With PBEsol, we obtain for Al₃AsS₃ (R3m) a K0 of 44 GPa.
With PBE, we obtain for CoRu (C2/m) a total magnetic moment per atom of 0.50 Bohr magnetons per atom.